Ba<sub>2</sub>Pd<sub>2</sub>Ga in R-3m, no. 166 by r2SCAN+rVV10 → Ba 5p orbital occupancy per atom 6.0, barium 5p band centre (filled states only, Fermi level at zero) -14.30 eV, Pd 4d orbital occupancy per atom 9.4, palladium 4d band centre (filled states only, Fermi level at zero) -3.23 eV, Ga 4s orbital occupancy per atom 1.4, gallium 4s band centre (filled states only, Fermi level at zero) -6.55 eV
Hf2Ir3Pt3 in Pmmm by DFT-r2SCAN → average Bader volume of Hf 11.1 Å³, average Bader volume of Ir 17.1 Å³, average Bader volume of Pt 17.2 Å³
Sr(ClO<sub>4</sub>)<sub>2</sub>·9H<sub>2</sub>O in Cmcm, no. 63 by r2SCAN+rVV10 → electron density-of-states effective mass 0.54 m_e, effective density of states in the conduction band at 300 K 1e+19 cm⁻³, energy difference between the first and second conduction bands 1.36 eV, effective mass of holes 19 m_e, hole density-of-states effective mass 16 m_e, hole effective density of states (Nv) at 300 K 1.5e+21 cm⁻³
Sc<sub>5</sub>RuGa<sub>2</sub> in Pbam, no. 55 by DFT-r2SCAN → bare plasma frequency ω<sub>pl</sub> 2.34 eV, RMS Fermi velocity 2.52 ×10⁵ m/s, bulk resistivity × electron mean free path 24.4 ×10⁻¹⁶ Ω m², minimum plasma frequency 2.18 eV, largest intraband plasma frequency 2.54 eV, ρ<sub>0λ</sub> along the best axis 21.4 ×10⁻¹⁶ Ω m²
CuCrSe<sub>2</sub> (copper chromium diselenide) in R3m, no. 160 by DFT-r2SCAN → CBM effective mass 2.50 m_e
BaGeO<sub>3</sub> (barium metagermanate) in P-62m, no. 189 by DFT-r2SCAN → E_above_hull 77 meV per atom, atomization energy per atom 5.31 eV per atom, density ρ 4.76 g cm⁻³ [measured: BaGeO3 (hexagonal): density = 4.73 g/cm³]
NbTeSe<sub>4</sub> in C2/c, no. 15 by r2SCAN+rVV10 → density ρ 5.90 g cm⁻³
ordered Ba<sub>0.5</sub>Ca<sub>2.5</sub>As<sub>2</sub> in C2/m, no. 12 by r2SCAN+rVV10 → energy offset between the first and second valence bands 0.31 eV
KMn2InBr6 in C2/c by r2SCAN+U+rVV10 → E_above_hull 88 meV per atom, density ρ 3.76 g cm⁻³
Hf<sub>2</sub>Pd<sub>2</sub>InSb in I-42d, no. 122 by DFT-r2SCAN → mean atomic volume 21.1 Å³ per atom
BaGd<sub>2</sub>O<sub>4</sub> in Fd-3m, no. 227 by DFT-r2SCAN → CBM effective mass 0.49 m_e
Y<sub>3</sub>Cu<sub>4</sub>Sn<sub>2</sub>Si<sub>2</sub> in Immm, no. 71 by DFT-r2SCAN → bare Drude plasma energy 3.02 eV, minimum unscreened plasma energy over polarizations 2.27 eV, energy of the lowest plasmon mode 14.64 eV, solar absorptance of an opaque sample 49 %, luminous transmittance of a 10 nm thick film 24 %, bandwidth of hyperbolic dispersion 0.00 eV